Calculated properties

## GaAlGe2TeSe [R3m]
r2SCAN+rVV10 results
bulk modulus K: 35 GPa

## ScHfO2 [P-3m1]
r²SCAN results
bulk modulus K: 179 GPa

## tetragonal Co20B7 [I4, no. 79]
r²SCAN results
bulk modulus K: 250 GPa

## hexagonal Hf5Ge2B8 [P-6m2, no. 187]
PBEsol results
bulk modulus K: 207 GPa